compound  space group  method  net spin moment [μ_B/atom]
Si7Sr4Zn  P3m1, No. 156  r2SCAN  0.0
CaLiO4P  P31c, No. 159  PBE0  0.0